gaseous SiPh(OMe)⁻, doublet, anion of: methoxo(phenyl)silicon / ωB97X-D3(BJ) / Hirshfeld partial charge on silicon: -0.19 e / Hirshfeld charge on the phenyl ligand: -0.50 e / Hirshfeld (stockholder) charge of coordinated methoxide: -0.31 e / Hirshfeld spin population ρ$_{spin}$(Si): 0.62 / Hirshfeld spin population on the phenyl ligand: 0.29 / integrated spin density on the MeO moiety (Hirshfeld partitioning): 0.09
gaseous SiF3(dmp), name: (3-dimethylaminopropyl)trifluorosilane / ωB97X-D3(BJ) / Hirshfeld partial charge on silicon: 0.48 e / min. signed Hirshfeld charge on one F atom: -0.24 e / most positive stockholder (Hirshfeld) charge of any F atom: -0.20 e / Hirshfeld charge on the 3-dimethylaminopropyl ligand: 0.17 e
gaseous SiCl3(NEt2), name: trichloro(diethylamino)silane / ωB97X-D3(BJ) / Hirshfeld partial charge on silicon: 0.37 e / min. signed Hirshfeld charge on one Cl atom: -0.13 e / most positive stockholder (Hirshfeld) charge of any Cl atom: -0.10 e / NEt2 ligand charge (Hirshfeld): -0.04 e
gaseous SiO(OH), name: hydroxooxosilicon / ωB97X-D3(BJ) / Hirshfeld partial charge on silicon: 0.53 e / Hirshfeld charge of the lone O atom attached to the central Si atom: -0.44 e / total Hirshfeld charge on the hydroxido ligand: -0.09 e / Hirshfeld spin population ρ$_{spin}$(Si): 0.68 / Hirshfeld ρ$_s$ of the terminal O at the central Si: 0.23 / Hirshfeld fragment spin population ρ$_{spin}$ of the hydroxo ligand: 0.09
gaseous SiH(NHMe)⁺, doublet, cation of: hydrido(methylamido)silicon / ωB97X-D3(BJ) / Hirshfeld partial charge on silicon: 0.73 e / Hirshfeld charge of the lone H atom attached to the central Si atom: 0.04 e / Hirshfeld charge on the methylamido ligand: 0.23 e / Hirshfeld spin population ρ$_{spin}$(Si): 0.80 / Hirshfeld ρ$_s$ of the terminal H at the central Si: 0.13 / Hirshfeld spin population on the methylamido ligand: 0.07
gaseous SiCl2(OMe2)⁻, doublet, in loosely held pieces, anion of: dichloro(dimethyl ether)silicon / ωB97X-D3(BJ) / Hirshfeld partial charge on silicon: -0.24 e / Hirshfeld charge on each Cl atom: -0.32 e / Hirshfeld spin population ρ$_{spin}$(Si): 0.80 / Hirshfeld spin population per Cl atom: 0.08
gaseous SiCl2(OH2)⁺, doublet, cation of: aquadichlorosilicon / ωB97X-D3(BJ) / Hirshfeld partial charge on silicon: 0.48 e / Hirshfeld charge on each Cl atom: 0.03 e / Hirshfeld charge on the aqua ligand: 0.46 e / Hirshfeld spin population ρ$_{spin}$(Si): 0.69 / Hirshfeld spin population per Cl atom: 0.13 / Hirshfeld spin population on the aqua ligand: 0.06
gaseous Si(nPr)(OMe), name: methoxo(propyl)silicon / ωB97X-D3(BJ) / Hirshfeld partial charge on silicon: 0.22 e / Hirshfeld charge on the propyl ligand: -0.10 e / Hirshfeld (stockholder) charge of coordinated methoxide: -0.13 e